Crystal & Functional & Remark & Closest Ta(ads)–Al(surf) contact [angstrom] & Nearest-neighbor distance from adsorbate Ta to surface Ta [angstrom] & Closest C(ads)–Al(surf) contact [angstrom] & Closest O(ads)–Al(surf) contact [angstrom] & Longest Ta-C bond length in the adsorbate [angstrom] & Maximum C–C bond distance in the adsorbate [angstrom] \\
\hline
TaCp(CO)2 adsorbed on Al-terminated Al3Ta(110) & rev-vdW-DF2 & some starts fell apart, so it may be short-lived & 2.82 & 3.37 & 2.38 & 1.94 & 2.52 & 1.43 \\